First-principles data

formula  space group  system  method  remark  result
a-InGaZnO (In:Ga:Zn = 4:2:3)  -  O atom (bonded to 3 Ga at 1.84 to 1.94 Å), melt-quench model no. 4, without defects  HSE06 on r2SCAN geometries  such values missed their lab check; a learned potential made the glass  C_Q(¹⁷O) 4.61 MHz
the gas-phase reaction Rh(acac)(chd) → Rh(acac) + chd  -  acac: acetylacetonato, chd: 1,3-cyclohexadiene  a collision-limit estimate on PBE0-D3(BJ)  not checked against measurements; a ground state's spin is unsure  log₁₀ of the upper-bound high-pressure-limit rate coefficient in s⁻¹ at 200 °C -14.0; log₁₀ of the upper-bound high-pressure-limit rate coefficient in s⁻¹ at 300 °C -8.0; log₁₀ of the upper-bound high-pressure-limit rate coefficient in s⁻¹ at 400 °C -3.8
monoclinic IGZO  P2/m  Al-O pair (Al_Ga–Oᵢ), no cation disorder, lowest-energy defect geometry at each charge  HSE06 hybrid DFT  not checked against measurements  relaxation volume in charge state +1 with the Fermi level at the valence band maximum 10.6 Å³; V_rel (q = +1, EF = CBM) 14.3 Å³
HBr on amorphous SiO₂ bearing 4.1 nm⁻² F  -  non-dissociative adsorption, θ = 0.69 nm⁻²  RPBE-D3//r2SCAN+rVV10  not checked against measurements; one small patch, and a learned potential made the glass; the surface is metastable, as it has a lower form  adsorbate binding energy Eb (more negative = stronger binding) -0.28 eV